Computed values

With DFT-r2SCAN, we obtain for BiNbO4 in Cm, no. 8 a me* of 0.84 m_e.

Calculations on ordered Mg0.25Zn0.25Cd0.5S0.75Se0.25 in Cm, no. 8 with vdW-DF-C09 yield a me* of 0.15 m_e.

With r²SCAN+rVV10, we obtain for Fr6Te2SeS in P3 (remark: doubtful) a me* of 0.64 m_e.

Calculations on Y2TeH4 in R-3m, no. 166 with DFT-r2SCAN (remark: doubtful) yield a me* of 1.14 m_e.

With DFT-r2SCAN, we obtain for ZrRuAl2 in F-43m, no. 216 (remark: doubtful) a me* of 0.31 m_e.

Calculations on Rb2BiSbO4 in C2, no. 5 with DFT-r2SCAN yield a me* of 0.89 m_e.

With DFT-HSE06, we obtain for CsMg2GaSe4 in I-42m, no. 121 a me* of 0.20 m_e.

Calculations on LaZnAsO in R-3m, no. 166 with DFT-PBEsol yield a me* of 0.18 m_e.

Calculations on Al2S2Te in C2/m, no. 12 with r²SCAN+D3(BJ) yield a me* of 0.62 m_e.

With DFT (LDA), we obtain for CsRbGeF4Br2 in I-4m2 a me* of 0.55 m_e.

Calculations on ordered Cs0.5K0.5AgO2 in C2, no. 5 with HISS+SOC (remark: doubtful) yield a me* of 1.63 m_e.

With mTASK, we obtain for CdAt2 in I-42d, no. 122 a me* of 0.39 m_e.

With DFT-PBEsol, we obtain for ordered Mg0.4Cd0.4Zn0.2Te in I-4m2, no. 119 a me* of 0.11 m_e.

With DFT-r2SCAN, we obtain for In2SbAsS6 in Pmn21, no. 31 a me* of 0.55 m_e.

Calculations on Y2NBr3 in C2/m, no. 12 with DFT-HSE06 (remark: doubtful) yield a me* of 1.61 m_e.

With DFT-PBEsol, we obtain for RaSrSe2 in R-3m, no. 166 a me* of 0.40 m_e.

With BEEF-vdW, we obtain for ordered K2Sn0.5Ge0.5SeTe in Pm, no. 6 a me* of 0.39 m_e.

With r²SCAN+D3(BJ), we obtain for Ga2S5 in C2/m, no. 12 a me* of 0.35 m_e.

Calculations on ordered Cd0.6Zn0.4Se0.4S0.4Te0.2 in Imm2, no. 44 with DFT-r2SCAN yield a me* of 0.12 m_e.

Calculations on TlKF2 in R-3m with PBEsol+D3(BJ) yield a me* of 0.60 m_e.

With DFT-PBEsol, we obtain for Zn2Sn2GeO8 in C2, no. 5 a me* of 0.23 m_e.

Calculations on ordered NaIn0.5Al0.5Se1.5S0.5 in P1, no. 1 with DFT-PBEsol yield a me* of 0.24 m_e.

Calculations on BiGaTe3 in Cmc21, no. 36 with HSE06+D3(BJ) (remark: doubtful) yield a me* of 0.29 m_e.

With MS2, we obtain for ordered CuBr0.5I0.5 in P42cm, no. 101 a me* of 0.63 m_e.

Calculations on ordered K1.5Na0.5CuAs in Pm, no. 6 with optB88-vdW yield a me* of 0.29 m_e.

With TASK, we obtain for Fr2AuScBr2Cl4 in I4/mmm, no. 139 a me* of 0.51 m_e.

With rVV10, we obtain for C2I4S2 in P21/c, no. 14 a me* of 0.64 m_e.

Calculations on ordered Cd0.5Zn0.5S0.75Se0.25 in R3m, no. 160 with DFT-HSE06 yield a me* of 0.17 m_e.

With TASK, we obtain for Cd2AlPO2 in Cmc21, no. 36 a me* of 0.23 m_e.

Calculations on monoclinic RbCN in Cc with DFT-r2SCAN yield a me* of 1.05 m_e.

With DFT-PBEsol, we obtain for Al3Ga2P3Se3 in Pmm2, no. 25 a me* of 0.39 m_e.

With DFT-r2SCAN, we obtain for K2CdSiS3Te in Cm, no. 8 a me* of 0.27 m_e.